DFT results

PET-OMAD-S (machine-learned potential) gives AlSc6Sn (space group P4/mmm) a C44 of 49.93 GPa, a polycrystalline Poisson's ratio ν (Hill average) of 0.244, a longitudinal sound speed in the polycrystalline material of 5.249 km/s, a transverse acoustic velocity v_T in polycrystalline form of 3.056 km/s and a θ_D from the mean sound velocity of 363.5 K.

DFT (r2SCAN) gives Co3Si2Zr (space group P6/mmm) a B_0 of 219 GPa.

DFT-PBEsol predicts that BaCuGaSn2 (space group I4mm) has a B_0 of 58 GPa.

hybrid DFT (HSE06) gives AgGaSe4Zn2 (space group I-42m) a volume of 24.1 Å3/atom.

PET-OMAD-S+D3(BJ) (machine-learned potential) gives O4ScV (space group P2/c) a Hill shear modulus of 72.98 GPa, a Hill Young's modulus E_H of 192.7 GPa, a total-energy difference E − E_I41/amd of 14.64 meV atom⁻¹, a polycrystalline Poisson's ratio ν (Hill average) of 0.320, a longitudinal sound speed in the polycrystalline material of 7.829 km/s and a transverse acoustic velocity v_T in polycrystalline form of 4.027 km/s.

r2SCAN+D3(BJ) predicts that Hf2ZrS2Te2Se2 (space group C2/m) has a formation energy per atom of -1.48 eV/atom.

hybrid DFT (HSE06) predicts that PdRh2 (space group I4/mmm) (remark: without LO-TO splitting) has an ω_max(Γ) of 224 cm⁻¹.

DFT (r2SCAN) predicts that Ir4PdPt3 (space group I4/mmm) has a formation energy per atom of 0.14 eV/atom.

HISS+SOC predicts that As6In7P (space group R3m) (pressurized to 8 GPa) has a volume of 24.9 Å3/atom.

r2SCAN+SOC predicts that Hf2AlC (space group R3m) (remark: doubtful: it includes the strain energy of another functional's geometry) has a formation energy per atom of -0.77 eV/atom.

hybrid DFT (HSE06) gives BMgNaO3 (space group P-1) a calculated VBM–CBM gap of 5.91 eV.

DFT-PBEsol gives As2C2HfW3 (space group P3m1) a formation energy per atom of -0.21 eV/atom.

rev-vdW-DF2 predicts that GeZr2 (space group I4/mcm) (remark: without LO-TO splitting) has an ω_max(Γ) of 257 cm⁻¹.

PET-OMat-S (machine-learned potential) gives CdHg3Te4 (space group I-42m) a volume of 36.9 Å3/atom.

PBEsol+D3 gives HgMgTe5Zn3 (space group R3m) (remark: doubtful: it includes the strain energy of another functional's geometry) a formation energy per atom of -0.28 eV/atom.

DFT (r2SCAN) gives GaNTi6 (space group R-3) a volume of 15.2 Å3/atom.